Computed values

formula  space group  method  calculated smallest direct gap [eV]
rhombohedral Ba₂KO₆Br  R-3  r2SCAN meta-GGA  2.169